Simulation summary

Within HSE06@PBE, ordered Cd0.5Zn0.5S (P3m1) (ε_[0001] = -1.2%, uniaxial) is found to have a calculated band gap of 2.50 eV.
EuSrNb4O12 (Amm2) was studied in PBE+U, where its magnetic moment per atom equals 0.39 μB/atom.
A sheet of AlTaSe2Te2 (+3% uniaxial strain along a shortest lattice vector) was studied in DFT-PBE (remark: doubtful), where its E(ε) − E(0) equals -1.217 meV per atom.
Within DFT-PBE, BN (F-43m) is found to have a ΔE_f of -1.20 eV atom⁻¹. Measurements on it find a formation enthalpy of -266.8 kJ/mol (cubic (c-BN), 298 K, fluorine combustion calorimetry).